B2 caesium iodide, (110) surface plane, 15.9 Å thin film by GGA-PBEsol -> valence band maximum below the vacuum level 4.96 eV [experiment: CsI (Pm-3m): ionisation energy 6.4 eV (photoemission threshold)]
sodium tetraselenophosphate (Na3PSe4) (P-421c), (100) surface plane, 11.1 Å thin film by PBE0@PBE -> calculated E_gap 3.17 eV